Computed values

## reaction Ru(EtCp)2* → Ru(EtCp)* + (EtCp)* on Ru(10-15)
harmonic transition-state theory on optB88-vdW//rev-vdW-DF2 results
remark: the same calculation in rev-vdW-DF2 missed its lab check on barriers
base-10 logarithm of the forward reaction rate constant in s⁻¹ at 200 °C: 12.5
base-10 logarithm of the forward reaction rate constant in s⁻¹ at 300 °C: 12.5
base-10 logarithm of the forward reaction rate constant in s⁻¹ at 400 °C: 12.5
log10 of the reverse reaction rate per site in s⁻¹ at unit coverages and 300 °C: -7.3
log10 of the reactive sticking probability at 300 °C: 0.0

## dissociation step *Mo(CO)(NO) → *Mo(CO) + *NO on the (321) facet of Mo
harmonic transition-state theory on rev-vdW-DF2 results
remark: this method missed its lab check on barriers
base-10 logarithm of the forward reaction rate constant in s⁻¹ at 200 °C: 6.3
base-10 logarithm of the forward reaction rate constant in s⁻¹ at 300 °C: 7.5
base-10 logarithm of the forward reaction rate constant in s⁻¹ at 400 °C: 8.4
log10 of the reverse reaction rate per site in s⁻¹ at unit coverages and 300 °C: 10.7